amorphous Al2O3 with 7.2 F per nm², Cl atom (bonded to Zr; one of 3 alike) of intact adsorbed ZrCl4, coverage 0.90 per nm² by r²SCAN ΔSCF on r²SCAN+rVV10 geometries (remark: not checked against measurements; one small patch, and a learned potential made the glass; the surface is metastable, as it has a lower form; a bond of the surface opens) => Cl 2p3/2 binding energy shift relative to Cl bonded to Zr in gas-phase ZrCl$_{4}$ -1.13 eV, initial-state term of ΔE$_{B}$(Cl 2p3/2) relative to Cl attached to Zr in ZrCl$_{4}$ gas -0.30 eV, screening contribution to the Cl 2p3/2 binding energy shift with respect to Cl bound to Zr in gaseous ZrCl$_{4}$ -0.83 eV
bare Ru(0001), Cl atom (bonded to 3 Ru of the surface) of reacted SiCl4 (split into Cl3Si (on Ru) and Cl (on Ru)), coverage 0.99 per nm² by PBEsol ΔSCF on r²SCAN+rVV10 geometries (remark: not checked against measurements; other products may be lower) => Cl 2p3/2 BE shift (after adding the work function of the surface without adsorbates, reference: Cl attached to Si in SiCl$_{4}$ vapor) -2.59 eV
α-cristobalite SiO$_{2}$(101) surface with 4.9 single silanol groups per nm², Cl atom (in Cl3H2HfO3Zr; bonded to Zr; accepting an H bond from O; one of 3 alike) of the adsorbed product of the step Hf-O-H* + ZrCl4 → Hf-O-ZrCl3* + HCl (earlier: HfCl4 binds at O-H and loses Cl as HCl, then H2O replaces the grafted group's Cl with OH, releasing HCl (three times)), adsorbate coverage of 0.61 per nm² by HSE06 ΔSCF on r²SCAN+rVV10 geometries (remark: not checked against measurements; the product may have lower forms) => Cl 2p3/2 binding energy shift relative to Cl bonded to Zr in gas-phase ZrCl$_{4}$ -1.42 eV
clean NiSi(010) (Pnma setting, b the shortest axis), Cl atom (in AlCl2; bonded to Al, and to Ni of the surface) of reacted AlMeCl2 (split into AlCl2 (on Ni and Si) and CH3 (on Si)), adsorbate coverage of 0.89 per nm² by r²SCAN ΔSCF on r²SCAN+rVV10 geometries (remark: not checked against measurements; the thin slab distorts; the surface is metastable, as it has a lower form; other products may be lower) => core-level Cl 2p3/2 binding-energy shift (relative to Cl bonded to Al in gaseous AlMeCl2, after adding the adsorbate-free surface's work function) -2.65 eV, initial-state part of the Cl 2p3/2 shift (relative to Cl bonded to Al in gaseous AlMeCl2, after adding the adsorbate-free surface's work function) 0.08 eV, final-state (screening) part of the Cl 2p3/2 shift (relative to Cl bonded to Al in gaseous AlMeCl2, after adding the adsorbate-free surface's work function) -2.73 eV
clean Cu(111) surface, Cl atom (bonded to Al) of intact adsorbed AlCl3, adsorbate coverage of 1.14 per nm² by r²SCAN ΔSCF on r²SCAN+rVV10 geometries (remark: not checked against measurements) => Cl 2p3/2 BE shift (after adding the work function of the surface without adsorbates, reference: Cl attached to Al in AlCl$_{3}$ vapor) -3.15 eV, Cl 2p3/2 CLS in the initial-state approximation, relative to Cl bonded to Al in gas-phase AlCl$_{3}$, after addition of the adsorbate-free slab's work function -0.81 eV, final-state component ΔE$_{final}$ of the Cl 2p3/2 shift from Cl bonded to Al in AlCl$_{3}$ gas, after addition of the work function of the surface without adsorbate -2.34 eV
clean Mo(110) surface, Cl atom (bonded to 3 Mo of the surface; one of 3 alike) of reacted Si(nPr)Cl3 (split into C3H7Si (on Mo) and 3 × Cl (on Mo)), adsorbate coverage of 0.89 per nm² by r²SCAN ΔSCF on r²SCAN+rVV10 geometries (remark: not checked against measurements; other products may be lower) => core-level Cl 2p3/2 binding-energy shift (relative to Cl bonded to Si in gaseous Si(nPr)Cl3, after adding the adsorbate-free surface's work function) -2.26 eV, initial-state part of the Cl 2p3/2 shift (relative to Cl bonded to Si in gaseous Si(nPr)Cl3, after adding the adsorbate-free surface's work function) 0.89 eV, final-state (screening) part of the Cl 2p3/2 shift (relative to Cl bonded to Si in gaseous Si(nPr)Cl3, after adding the adsorbate-free surface's work function) -3.15 eV
NH$_{2}$/NH-terminated a-Si$_{3}$N$_{4}$ (4.3 NH$_{2}$ nm⁻², 4.3 NH nm⁻²), Cl atom (bonded to Cl; accepting an H bond from N) of intact adsorbed Cl2, adsorbate coverage of 0.86 per nm² by r²SCAN ΔSCF on r²SCAN+rVV10 geometries (remark: not checked against measurements; one small patch, and a learned potential made the glass; the surface is metastable, as it has a lower form; less sure, as electrons probably drifted into a level that the hole pulls down) => ΔBE(Cl 2p3/2) vs. Cl bonded to Cl in Cl$_{2}$(g) -5.85 eV, screening contribution to the Cl 2p3/2 binding energy shift vs. Cl bonded to Cl in gaseous Cl$_{2}$ -2.54 eV
bare (001) surface of monoclinic HfO$_{2}$, Cl atom (bonded to 2 Hf of the surface) of reacted TiCl4 (split into Cl3Ti (on Hf and O) and Cl (on Hf)), adsorbate coverage of 0.95 per nm² by HSE06 ΔSCF on r²SCAN+rVV10 geometries (remark: not checked against measurements; the surface is metastable, as it has a lower form; other products may be lower) => Cl 2p3/2 binding energy shift relative to Cl bonded to Ti in gas-phase TiCl$_{4}$ -2.34 eV
adsorbate-free CoSi$_{2}$(111) cut to expose an intact Si-Co-Si sandwich layer, Cl atom (bonded to Ti; Cl-Ti 2.22 Å) of intact adsorbed TiCl4, adsorbate coverage of 0.91 per nm² by RPBE ΔSCF on r²SCAN+rVV10 geometries (remark: not checked against measurements; at best metastable, as a reacted form is lower) => Cl 2p3/2 BE shift (after adding the work function of the surface without adsorbates, reference: Cl attached to Ti in TiCl$_{4}$ vapor) -2.66 eV
unpassivated silicon (100) in the p(2×2) tilted-dimer structure, Cl atom (bonded to Si of the surface; one of 3 alike) of reacted PCl3 (split into P (on Si) and 3 × Cl (on Si)), adsorbate coverage of 0.85 per nm² by HSE06 ΔSCF on r²SCAN+rVV10 geometries (remark: not checked against measurements; other products may be lower) => Cl 2p3/2 binding energy shift relative to Cl bonded to P in gas-phase PCl$_{3}$ -2.43 eV
Ir(111), with a quarter layer of O in fcc hollows (2×2), Cl atom (bonded to B) of intact adsorbed BCl3, coverage 0.98 per nm² by PBEsol ΔSCF on r²SCAN+rVV10 geometries (remark: not checked against measurements; partly dissociated, with a bond stretched by over 18%; a bond of the surface opens) => Cl 2p3/2 BE shift (after adding the work function of the surface without adsorbates, reference: Cl attached to B in BCl$_{3}$ vapor) -2.59 eV
bare, unpassivated (001) surface of the C54 polymorph of TiSi$_{2}$, Cl atom (bonded to Ti of the surface) of reacted MoO2Cl2 (split into ClMoO2 (on Si and Ti) and Cl (on Ti)), adsorbate coverage of 0.64 per nm² by PBEsol ΔSCF on r²SCAN+rVV10 geometries (remark: not checked against measurements; the thin slab distorts; the surface is metastable, as it has a lower form; other products may be lower) => Cl 2p3/2 BE shift (after adding the work function of the surface without adsorbates, reference: Cl attached to Mo in MoO$_{2}$Cl$_{2}$ vapor) -4.60 eV
pristine RuAl (110) facet, Cl atom (bonded to Mo, and to Ru of the surface) of intact adsorbed MoO2Cl2, adsorbate coverage of 1.00 per nm² by r²SCAN ΔSCF on r²SCAN+rVV10 geometries (remark: not checked against measurements; partly dissociated, with a bond stretched by over 18%; at best metastable, as a reacted form is lower) => Cl 2p3/2 BE shift (after adding the work function of the surface without adsorbates, reference: Cl attached to Mo in MoO$_{2}$Cl$_{2}$ vapor) -2.90 eV, Cl 2p3/2 CLS in the initial-state approximation, relative to Cl bonded to Mo in gas-phase MoO$_{2}$Cl$_{2}$, after addition of the adsorbate-free slab's work function -0.20 eV, final-state component ΔE$_{final}$ of the Cl 2p3/2 shift from Cl bonded to Mo in MoO$_{2}$Cl$_{2}$ gas, after addition of the work function of the surface without adsorbate -2.70 eV
pristine TiN (100) facet, Cl atom (bonded to Ti, and to Ti of the surface; one of 4 alike) of intact adsorbed TiCl4, adsorbate coverage of 0.86 per nm² by PBEsol ΔSCF on r²SCAN+rVV10 geometries (remark: not checked against measurements) => Cl 2p3/2 BE shift (after adding the work function of the surface without adsorbates, reference: Cl attached to Ti in TiCl$_{4}$ vapor) -4.00 eV
bare amorphous InGaZnO4, Cl atom (bonded to Ta; Cl-Ta 2.26 Å; one of 2 alike) of intact adsorbed TaCl5, coverage 0.86 per nm² by r²SCAN ΔSCF on r²SCAN+rVV10 geometries (remark: not checked against measurements; one small patch, and a learned potential made the glass; partly dissociated, with a bond stretched by over 18%; a bond of the surface opens) => Cl 2p3/2 core-level shift relative to Cl bonded to Ta in gas-phase TaCl$_{5}$ (heavy-atom neighbor at 2.27 Å) -0.93 eV, initial-state part of the Cl 2p3/2 shift (relative to Cl bonded to Ta in gaseous TaCl5, 2.27 Å from its heavy neighbour) -0.07 eV, final-state (screening) part of the Cl 2p3/2 shift (relative to Cl bonded to Ta in gaseous TaCl5, 2.27 Å from its heavy neighbour) -0.86 eV
clean Rh(111) surface, Cl atom (bonded to Si) of intact adsorbed SiCl2, adsorbate coverage of 1.01 per nm² by RPBE ΔSCF on r²SCAN+rVV10 geometries (remark: not checked against measurements; at best metastable, as a reacted form is lower) => Cl 2p3/2 BE shift (after adding the work function of the surface without adsorbates, reference: Cl attached to Si in SiCl$_{2}$ vapor) -2.24 eV